Calculations on a vacant oxygen site near the boundary between amorphous SiO2 and the (-201) face of β-phase Ga2O3 (3.7 Å into the β-Ga2O3 from interface 1, at a site bonded to 3 Ga) with HISS (remark: one site in one model; a metastable level in HSE06; a nearby site is lower; a lower state of another sort isn't counted; not converged with the cell's size; the same calculation in HSE06 missed its lab check) yield a transition level above valence band of β-Ga2O3 (+2/+1) of 3.58 eV.